Computed values

Crystal; Symmetry; Case; Functional; Remark; Surface energy [J m-2]
ThIr3Si2; P6/mmm; (20-21) surface; r²SCAN+rVV10; -; 1.97
Na₃InS₃; C2/c, no. 15; (100) surface plane; r²SCAN+rVV10; -; 0.41
ScMnPt₂; Pmmm, no. 47; (102) surface plane; r2SCAN; -; 1.51
Sr₂RuTaO₆; C2/m, no. 12; (312̄) surface plane; r2SCAN; -; 1.50
HfZr₂N₄; Cmcm, no. 63; (001) surface plane; r2SCAN; -; 1.30
Nd₂Ag₂InSn; P3m1, no. 156; (011̄2) surface plane; r²SCAN+rVV10; -; 1.12
Ca₃Ni₂Al₉; Immm, no. 71; (001) surface plane, no spin; r²SCAN+rVV10; -; 1.16
rubidium metatitanate; Cmcm, no. 63; (311) surface plane; r²SCAN+rVV10; -; 0.58
Nb₃Sb₂Te₅; I4̄3m, no. 217; (111) surface plane; r²SCAN+rVV10; may be polar; 1.12
Pd5Al3; I4/mmm; (114) surface; r2SCAN; -; 1.40
Sb8Se3; R-3m; (0001) surface; r2SCAN; -; 0.08
Mg₅Ag₃; I4/mcm, no. 140; (111) surface plane; r2SCAN; -; 0.93
WMoB; Fmmm, no. 69; (101) surface plane; r2SCAN; -; 3.41
Tl₃GdBr₆; C2, no. 5; (221̄) surface plane; r²SCAN+rVV10; -; 0.20
Zr2O; P-31m; (0001) surface; r²SCAN+rVV10; -; 1.94
RbAlTi₃O₈; Cm, no. 8; (100) surface plane; r2SCAN; -; 0.60